amorphous InGaZnO₄ quenched at 270 K/ps, O atom (bonded to 1 In and 2 Ga; 3.31 Å from the defect) at an O vacancy holding two H (charge +2; as one H on metal and a hydroxyl; the missing O was bonded to 3 Zn; nearest metals Zn at 1.8 Å, Zn at 2.2 Å, Zn at 2.5 Å, Zn at 3.2 Å and In at 3.7 Å) by HSE06 on r2SCAN geometries (remark: such values missed their lab check; a learned potential made the glass) => ¹⁷O NMR quadrupolar coupling parameter C_Q 4.41 MHz